At the r²SCAN+rVV10 level, the Ge2SiSe4Br4 (012) surface (P222_1) shows an E_surf of 0.1 J m-2.